First-principles data

Compound; Symmetry; Functional; G-modulus [GPa]; Young's modulus of elasticity [GPa]
calcium beryllium nitride CaBe2N2; No. 140; r2SCAN+rVV10; 73; 183
Ca4GeN4; No. 2; r2SCAN; 45; 116
molybdenum cobalt nitride Mo3Co2N; No. 213; r2SCAN; 97; 262
AsPdSe; No. 198; r2SCAN; 40; 105